First-principles data

| Crystal | Symmetry | System | Method | Remark | Result | experiment |
|---|---|---|---|---|---|---|
| OsHBr₂Cl₄ | C2/m | (100)-plane biaxial strain: -3%, cell clamped out of plane | HSE06+D3 | - | maximum local spin moment 2.084 μB; total energy per atom referenced to zero strain 4.419 meV per atom; mean in-plane stress σ∥ (positive = tensile) -0.839 GPa | - |
| huebnerite MnWO₄ | - | - | HSEsol | - | maximum local spin moment 4.547 μB | ordered moment 4.42 μB (for Mn) |
| KRuO₃ | P2₁/c | - | optPBE-vdW | - | maximum local spin moment 0.613 μB | - |
| Sr₂CrNbO₆ | C2/m | magnetic ordering: ferromagnetic | r2SCAN | - | maximum local spin moment 2.734 μB | - |
| Mn₂N | P3̄1m | magnetic configuration: parallel | PBEsol | - | maximum local spin moment 1.601 μB; density of states N(E) averaged over approximately EF ± 0.2 eV 0.919 states/eV per atom; spin polarization around the Fermi energy 4.20 % | Mn2N (orthorhombic, Pbcn): ordered moment 1.6 μB (for Mn, 120 K) |
| Fe₆Sc₂N | P4/mmm | - | HSE06 | doubtful: the cells may be in different spin or electronic states, so their differences needn't come from the stated change | maximum local spin moment 2.634 μB | - |
| EuFCl | P4/nmm | +2% axial strain along [001] at fixed cross-section | r2SCAN | - | maximum local spin moment 6.600 μB; total energy per atom referenced to zero strain 1.400 meV per atom; longitudinal stress in uniaxial tension (+) or compression (−) 1.528 GPa | - |
| Sc₄CoCu₃ | P4/mmm | -3.6% biaxial strain parallel to (001) | HSE06 | doubtful | maximum local spin moment 1.440 μB | - |
| Mo₃InO₉ | P6mm | +3.6% uniaxial deformation along [0001] | HSE06 | - | maximum local spin moment 0.357 μB | - |
| CoCu₃ | P4/nmm | - | HISS | doubtful | maximum local spin moment 1.845 μB | - |
| C₄H₁₂Br₄CuN₂ | C2/c | - | MS0 | - | maximum local spin moment 0.550 μB | - |
| beta-MnB | - | up-up-down-down antiferromagnetic order | r2SCAN | - | maximum local spin moment 2.133 μB | - |